{"compound": "rhombohedral KTlI2", "space_group": "#166", "system": "under an applied pressure of 8 GPa", "method": "GLLB-SC", "hole effective mass (harmonic mean over directions) [m_0]": 0.591}
{"compound": "Mg3ZnPb2S4Se2", "space_group": "P1", "system": "-0.75% biaxial strain in the (001) plane", "method": "r²SCAN", "hole effective mass (harmonic mean over directions) [m_0]": 1.507, "strain energy [meV/atom]": 0.509, "average in-plane stress (tensile positive) [GPa]": -0.376}
{"compound": "wurtzite copper hydride", "method": "GGA-PBEsol", "hole effective mass (harmonic mean over directions) [m_0]": 0.456}
{"compound": "orthorhombic SeOCl2", "space_group": "#29", "method": "LDA", "remark": "doubtful", "hole effective mass (harmonic mean over directions) [m_0]": 1.386}
{"compound": "tetragonal PbO (lead(II) oxide)", "space_group": "#129", "method": "revTPSS", "hole effective mass (harmonic mean over directions) [m_0]": 1.929}
{"compound": "orthorhombic ordered Cd0.5Zn0.5Se0.5Te0.5", "space_group": "#25", "method": "GGA-PBEsol", "hole effective mass (harmonic mean over directions) [m_0]": 0.147, "modulus of rigidity (Hill average) [GPa]": 19.40, "isotropic Young's modulus in the Voigt–Reuss–Hill (VRH) scheme [GPa]": 51.74, "Poisson's ratio (Voigt–Reuss–Hill average)": 0.333, "longitudinal acoustic velocity (polycrystalline average) [km/s]": 3.678}
{"compound": "triclinic Hg3GeO4", "space_group": "#1", "system": "under biaxial strain of -0.75% in the (100) plane", "method": "rev-vdW-DF2", "remark": "doubtful", "hole effective mass (harmonic mean over directions) [m_0]": 1.155}
{"compound": "orthorhombic Cl (chlorine)", "space_group": "#61", "system": "under an applied pressure of 6 GPa", "method": "LDA", "hole effective mass (harmonic mean over directions) [m_0]": 0.991}
{"compound": "monoclinic Sn4H8N2S2", "space_group": "#15", "system": "under biaxial strain of +1% in the (001) plane", "method": "r²SCAN", "hole effective mass (harmonic mean over directions) [m_0]": 2.569}
{"compound": "tetragonal C24H20Si", "space_group": "#114", "system": "under biaxial strain of +0.5% in the (110) plane", "method": "r²SCAN+D3(BJ)", "hole effective mass (harmonic mean over directions) [m_0]": 2.705, "strain energy [meV/atom]": 0.031, "average in-plane stress (tensile positive) [GPa]": 0.077}
{"compound": "cubic NaTaO3", "space_group": "Pm-3m", "method": "SCAN+rVV10", "remark": "doubtful", "hole effective mass (harmonic mean over directions) [m_0]": 1.579}
{"compound": "tetragonal LiMnBi", "space_group": "#129", "method": "r²SCAN", "hole effective mass (harmonic mean over directions) [m_0]": 0.328, "highest spin moment of any atom [μ_B]": 4.156}
{"compound": "orthorhombic ordered W0.75Mo0.25O3", "space_group": "#25", "system": "under biaxial strain of +0.5% in the (010) plane", "method": "r²SCAN", "remark": "doubtful", "hole effective mass (harmonic mean over directions) [m_0]": 1.611}
{"compound": "monoclinic ScCuV2O7", "space_group": "#5", "method": "GGA-PBEsol", "remark": "doubtful: it relaxed to a cell whose proportions differ from the given one's by over 8%", "hole effective mass (harmonic mean over directions) [m_0]": 4.091}
{"compound": "In3GaAl3N7", "space_group": "R3m", "method": "r²SCAN", "hole effective mass (harmonic mean over directions) [m_0]": 0.562}
{"compound": "Ba2Al2O5", "space_group": "P4/mmm", "system": "at 20 GPa", "method": "vdW-DF2", "hole effective mass (harmonic mean over directions) [m_0]": 1.066}
{"compound": "palmierite-type Ba3Nb2O8", "method": "LDA", "remark": "doubtful", "hole effective mass (harmonic mean over directions) [m_0]": 2.314}
{"compound": "tetragonal CsK2AsO4", "space_group": "#121", "system": "uniaxial strain ε = -1% along [110]", "method": "GGA-PBEsol", "remark": "doubtful", "hole effective mass (harmonic mean over directions) [m_0]": 3.215}
{"compound": "trigonal Mg2SiSe4", "space_group": "#164", "method": "r²SCAN", "hole effective mass (harmonic mean over directions) [m_0]": 4.139, "median optical transition energy E_med [eV]": 6.458}
{"compound": "AcLaTl2Te3Se", "space_group": "C2/m", "system": "+1% biaxial strain in the (001) plane", "method": "GGA-PBEsol", "hole effective mass (harmonic mean over directions) [m_0]": 0.273, "strain energy [meV/atom]": 1.011, "average in-plane stress (tensile positive) [GPa]": 0.446}
{"compound": "LN-type zinc metastannate", "system": "uniaxial ε_[1-100] = +3.6%, ε_⊥ = 0", "method": "GGA-PBEsol", "hole effective mass (harmonic mean over directions) [m_0]": 2.930, "strain energy [meV/atom]": 12.80, "uniaxial normal stress (compression negative) [GPa]": 10.15}
{"compound": "C2H6Zn", "space_group": "P21/c", "system": "at 2 GPa", "method": "TASK", "remark": "doubtful", "hole effective mass (harmonic mean over directions) [m_0]": 2.070}
{"compound": "monoclinic ordered Sn0.5Ge0.5Se0.25Te0.75", "space_group": "#6", "method": "r²SCAN+rVV10", "hole effective mass (harmonic mean over directions) [m_0]": 0.328}
{"compound": "triclinic C28H26Pb2", "space_group": "#2", "method": "r²SCAN+D3(BJ)", "remark": "doubtful", "hole effective mass (harmonic mean over directions) [m_0]": 3.350}
{"compound": "orthorhombic MgSiN2", "space_group": "Pna21", "method": "TASK", "hole effective mass (harmonic mean over directions) [m_0]": 1.403}
{"compound": "C8H7ClO2Ru", "space_group": "P-1", "system": "at 2 GPa", "method": "r²SCAN+D3(BJ)", "remark": "doubtful", "hole effective mass (harmonic mean over directions) [m_0]": 4.078}
{"compound": "monoclinic LuScTa2O8", "space_group": "#3", "system": "under biaxial strain of +1.5% in the (100) plane", "method": "LAK", "hole effective mass (harmonic mean over directions) [m_0]": 2.358}
{"compound": "Mg2Cu4SiGeS6Se2", "space_group": "Cm", "system": "at 20 GPa", "method": "LAK", "hole effective mass (harmonic mean over directions) [m_0]": 0.635}
{"compound": "monoclinic ordered Cd0.6Zn0.4S0.2Te0.8", "space_group": "#8", "system": "under an applied pressure of 3 GPa", "method": "GGA-PBEsol", "hole effective mass (harmonic mean over directions) [m_0]": 0.188}
{"compound": "monoclinic C7H8N4S", "space_group": "#4", "system": "under an applied pressure of 1 GPa", "method": "rVV10", "hole effective mass (harmonic mean over directions) [m_0]": 2.980}
{"compound": "tetragonal InGa6P7", "space_group": "#119", "method": "TM", "hole effective mass (harmonic mean over directions) [m_0]": 0.238}
{"compound": "monoclinic Ag3POS3", "space_group": "#8", "method": "r²SCAN", "hole effective mass (harmonic mean over directions) [m_0]": 0.702}